Formula, Symmetry, System, Functional, Remark, Result
germanium (Ge), -, "O–S complex (O_{i}–S_{Ge}), at the measured lattice, charge +1, spin 1/2, about C1 symmetry, nucleus: O with 2 Ge at 1.76 to 1.80 Å, part of the defect, 3.68 Å from the atom with the most spin", HSE06, -, ¹⁷O principal hyperfine coupling constant (smallest in magnitude) -1.02 MHz; oxygen-17 hyperfine interaction tensor eigenvalue with the middle absolute value -1.18 MHz; principal component of A(¹⁷O) with the largest absolute value -2.68 MHz; core spin-polarisation contribution to A_iso(¹⁷O) 0.29 MHz
amorphous In-Zn mixed oxide with a molar In-to-Zn ratio of 1:2, -, "Zn atom (bonded to 5 O at 1.99 to 2.29 Å), melt-quench model no. 6, without defects", r²SCAN, "such values missed their lab check; a learned potential made the glass; the sign means little, as η is near 1", C_Q(⁶⁷Zn) 12.6 MHz; quadrupole asymmetry parameter η 0.90
interstitial C near the interface of SiO2 on 4H-SiC(1-100), -, "0.9 Å into the 4H-SiC from interface 1, bonded to 3 C at charge +2, bonded to 3 C + 1 Si at charge -2", HSE06, one site in one model; one charge is only metastable; includes a wider rearrangement of the stack; the defect moves or rebonds away from this site; this method missed its lab check, E(-1/-2) − EV in terms of the 4H-SiC valence band edge 3.43 eV; depth of the -1/-2 charge transition level below the conduction band edge of 4H-SiC -0.29 eV; (-1/-2) charge transition level above the a-SiO2 VBM 5.57 eV; E_CBM(a-SiO2) − ε(-1/-2) 1.90 eV
wurtzite AlN, P63mc, "O on N's site next to Y on Al's site, charge +1, atom: O with 3 Al at 1.89 to 1.92 Å and 1 Y at 2.19 Å, part of the defect", r²SCAN ΔSCF, such values missed their lab check, O 1s XPS chemical shift vs. O on the N site (q = +1) -0.41 eV; O 1s initial-state CLS vs. O_N (q = +1) -0.48 eV; final-state component of the O 1s CLS (vs. O_N with q = +1) 0.07 eV
amorphous In-Ga mixed oxide with a molar In-to-Ga ratio of 1:2, -, "In atom (bonded to 6 O; 3.39 Å from the defect) at an O vacancy holding one H (charge +1; as H on metal; the missing O was bonded to 1 In and 2 Ga; nearest metals Ga at 1.7 Å, In at 2.0 Å, Ga at 2.6 Å, Ga at 3.3 Å and In at 3.4 Å)", r²SCAN, "such values missed their lab check, which had only other elements; a learned potential made the glass", ¹¹⁵In quadrupole coupling C_Q (eQV_zz/h) 232 MHz; quadrupole asymmetry parameter η 0.37
N(CH3)2 elimination from Mo((CH3)3CN)2(N(CH3)2)2* to Mo((CH3)3CN)2(N(CH3)2)* + N(CH3)2* on Mo(110) with a CH3 precoverage of 5.7 per nm², -, 1.75 nm² surface supercell, harmonic transition-state theory on r²SCAN+rVV10//rev-vdW-DF2, "the same calculation in rev-vdW-DF2 missed its lab check on clean surfaces' barriers; the saddle has no imaginary mode on a rigid slab; getting through the layer probably has a higher barrier; may be too fast, as any rise to the separated fragments isn't counted", "log10(k1/s⁻¹), forward step, T = 200 °C 3.6; log10(k1/s⁻¹), forward step, T = 300 °C 4.0; log10(k1/s⁻¹), forward step, T = 400 °C 4.2; log10 of the unblocked reaction probability per gas-surface encounter at 300 °C (no blocking by the layer) -6.9"
hydroxylated (101) face of α-cristobalite SiO2 with 4.9 OH nm⁻² present as single silanols, -, "band of the bend of OH bonded to Sn (mixed with the Si-O stretch of OH bonded to Si; motion of the slab's own bonds; the higher in wavenumber of 2 such; one mode per cell) at the reacting site before the step Sn-O-H* + HfCl4 → Sn-O-HfCl3* + HCl (earlier: SnCl4 binds at O-H and loses Cl as HCl, then H2O replaces the grafted group's Cl with OH, releasing HCl (three times)), 1.6 nm² supercell", PBEsol, not checked against measurements, "integrated IR absorption intensity per cell, polarised along the surface normal 13 km/mol"
the reaction Al(CH3)3* → Al(CH3)2* + CH3* on Al/Ni-terminated NiAl(110) precovered with 3.2 PF3 per nm², -, 0.94 nm² cell, rev-vdW-DF2, this method puts whole depositions too far uphill; it may split as it lands, reaction energy for separately adsorbed reactants and products -0.44 eV
cubic zirconium(III) nitride (ZrN), No. 225, "(110) biaxial tension, equal in-plane strains, zero out-of-plane normal stress", r²SCAN, past the first instability in r2SCAN, volumetric strain under a biaxial strain of 10% 14.8 %; volumetric strain under a biaxial strain of 12% 18.1 %; volumetric strain under a biaxial strain of 14% 21.6 %; volumetric strain under a biaxial strain of 16% 25.0 %; volumetric strain under a biaxial strain of 18% 28.6 %; volumetric strain under a biaxial strain of 20% 32.2 %
gaseous GaMeCl2, -, name: dichloro(methyl)gallium, G0W0@ωB97X-D3(BJ)//ωB97X-D3(BJ), not checked against measurements, "binding energy of occupied level 2 counted down from the HOMO, degenerate levels counted once 11.7 eV; binding energy of occupied level 3 counted down from the HOMO, degenerate levels counted once 12.3 eV; binding energy of occupied level 4 counted down from the HOMO, degenerate levels counted once 12.7 eV; binding energy of occupied level 5 counted down from the HOMO, degenerate levels counted once 12.9 eV; binding energy of occupied level 6 counted down from the HOMO, degenerate levels counted once 15.0 eV; binding energy of occupied level 7 counted down from the HOMO, degenerate levels counted once 15.6 eV"
amorphous Ga2O3, -, "Ga atom (bonded to 4 O; 3.68 Å from the defect) at an O vacancy holding one H (charge +1; as H on metal; the missing O was bonded to 3 Ga; nearest metals Ga at 1.8 Å, Ga at 2.1 Å, Ga at 2.4 Å, Ga at 3.2 Å and Ga at 3.5 Å)", r²SCAN, such values missed their lab check; a learned potential made the glass, nuclear quadrupole coupling constant C_Q of ⁷¹Ga -24.3 MHz; quadrupole asymmetry parameter η 0.35
"InAlP2:Cd (P-4m2, 12.5% of Al sites, [Cd] = 1.4×10²¹ cm⁻³)", -, "ordered alloy phase, periodic dopants in the neutral charge state, undoped r2SCAN lattice vectors, spin-orbit effects omitted", r²SCAN, "the same calculation in HSE06 missed its lab check; the band is ill-defined at some k-points; the mass is rough, as the band is strongly mixed", hole optical effective mass 0.674 m_0; Drude plasma frequency 1.67 eV
SnSSe (S-Sn-Se from the top) on PtSe2 in the AbC CbA stacking, -, "registry given bottom first, anions in caps, strained to a shared lattice constant a", optB86b-vdW, not checked against measurements, potential step (top vacuum minus bottom vacuum) -297.3 mV
substitutional Ti on Ni sites at the Σ11 (113)[1-10] symmetric tilt grain boundary of fluorite-type NiSi2, -, areal solute density 1/0.72 nm⁻², r²SCAN, not checked against measurements; the cut leaves faces that lie above the crystal's plain ones, "Rice-Wang change in cleavage work per impurity atom (negative when embrittling), impurity at its minimum-energy site on either cleaved surface -0.49 eV; W_sep(segregated) − W_sep(clean), solute at the lowest-energy site on either fracture surface -0.11 J/m²; free-surface segregation energy from its most stable form, off the lattice sites beside an empty Ni site, in bulk NiSi2 (negative if bound) (solute at its most stable site on either fracture surface) -1.44 eV"
single ruthenium adatom on nickel (111) subjected to 1.5% in-plane biaxial compression, -, -, RPBE, -, nearest-neighbor Ni distance at the lowest-energy site 2.35 angstrom; zad − z_top(clean) at the lowest-energy site 1.84 angstrom; Bader charge at the preferred adsorption site 0.07 e; adatom spin moment magnitude (Hirshfeld) at the preferred adsorption site 2.46 Bohr magnetons; hcp−fcc hollow-site energy difference -0.017 eV
interstitial hydrogen in amorphous indium aluminum zinc oxide (In:Al:Zn = 3:1:2), -, "154-atom supercell, sample 3, EF at the CBM, referenced to ½H2", HSE06 (relaxed in HSE06), a learned potential made the glass; not checked against measurements, "formation energy at the most stable site in charge state +1 -1.25 eV; E_form at the most stable site (q = -1, hydride only for q = -1) 0.70 eV; E_form at the most stable site (OH beside 2 trapped e⁻, q = -1) 0.15 eV"
gas-phase abstraction MoCp2Cl2 + SiH3 → MoCp2Cl + SiH3Cl, -, -, PW6B95-D3(BJ) on a saddle from the learned potential OrbMol-v2, not checked against measurements; DFT didn't confirm this saddle, E_elec(TS) − E_elec(separated reactants) on the doublet surface 5.8 kJ mol⁻¹
monoclinic hafnium dioxide, -, "Nb–C complex (NbHf–CO), charge +2, spin 1/2, on the O site with 3 Hf at a mean 2.08 Å, about C1 symmetry, nucleus: O with 3 Hf at 2.05 to 2.11 Å, 2.8 Å from the atom with the most spin", DD-PBE0 on HSE06 geometries, -, isotropic part of the ¹⁷O hyperfine tensor -7.39 MHz; ¹⁷O dipolar hyperfine coupling T (A∥ = a_iso + 2T) -2.95 MHz; e²qQ/h for ¹⁷O -0.77 MHz; Voronoi spin population of the atom 0.018 electrons
amorphous Ga-Zn mixed oxide with a molar Ga-to-Zn ratio of 1:2, -, "O atom (bonded to 1 Ga and 2 Zn; 2.99 Å from the defect) at an O vacancy with one H 3.9 Å away (charge -1; as H on metal; the missing O was bonded to 1 Ga and 3 Zn; the metals nearest to the vacant site are Zn at 1.5 Å, Zn at 1.6 Å, Zn at 1.8 Å, Zn at 2.0 Å and Zn at 3.3 Å)", LAK on r²SCAN geometries, "such values missed their lab check; a learned potential made the glass; metals trap two of the electrons, and in HSE06 such forms are almost never as stable as charge +1; the sign means little, as η is near 1", oxygen-17 quadrupolar coupling C_Q -3.68 MHz
"I-covered InP(110) at a coverage of 1.4 I atoms/nm², starting from the clean surface", -, surface unit cell of 1.47 nm², r²SCAN+rVV10, -, back-bond scission count per cell 0
IrF6 on B-precovered Ir(211) (3.7 B/nm²), -, 1.09 nm² surface supercell, r²SCAN+rVV10//rev-vdW-DF2, the same calculation in rev-vdW-DF2 missed its lab check on clean surfaces, binding energy to the surface (negative if bound) -4.61 eV
4H-SiC(0001) surface with 1 ML OH (one per outermost Si atom), -, "ordered monolayer of the silanetriol C12H25F3O3Si (O-H* + R-Si(OH)3 → O-Si(OH)2R* + H2O, R = 12,12,12-trifluorododecyl)", rev-vdW-DF2, "not checked against measurements; on the hexagonally stacked one of this polytype's two terraces; the silanes aren't cross-linked; a small difference, which magnifies errors", differential reaction energy per molecule from 3.49 to 4.07 molecules/nm² (negative = favorable) -0.9 eV; differential reaction energy per molecule from 4.07 to 4.88 molecules/nm² (negative = favorable) 2.7 eV
Ni(CO)4 on the Ni-terminated (100) surface of δ-Ni2Si (axes b < a < c) bearing 4.8 I atoms per nm², -, 1.05 nm² surface supercell, rev-vdW-DF2, "the layer rearranges into a higher form than its reference, and a lower one may exist; it may split as it lands", shortest Ni–Si bond length between adsorbate and surface 2.46 angstrom; shortest Ni_ads–Ni_surf distance 2.58 angstrom; shortest C–Ni bond length between adsorbate and surface 1.83 angstrom; maximum Ni-C bond length within the adsorbate 2.13 angstrom; maximum C-O bond length within the adsorbate 1.19 angstrom
bare Cu(100), -, "surface Cu atom (bonded to 8 Cu, and to O of the adsorbate; 0.1 Å above the adsorbate-free surface's top heavy atom; one of 3 alike) beside intact adsorbed MoO2Cl2, coverage 0.99 per nm²", r²SCAN+rVV10, "at best metastable, as a reacted form is lower", Cu-Cu bond length (min) 2.49 angstrom; maximum bond distance r_max(Cu–Cu) 2.61 angstrom; r(Cu_surf–O_ads) 2.09 angstrom